When Ti₄GaSn (P6̄m2) (under biaxial strain of -4.5% in the (112̄0) plane, other dimensions fixed) is calculated with DFT (r2SCAN) (remark: without LO-TO splitting), the top optical phonon is 369 cm-1.